Calculated properties

Within DFT (PBEsol), Ti$_3$W$_5$ [No. 5] is found to have an electron-phonon resistivity at 300 K of 19.0 μΩ-cm.